CsLi2Sb (cesium lithium antimonide) (Fm-3m) by r2SCAN meta-GGA => ΔHf -0.45 eV atom⁻¹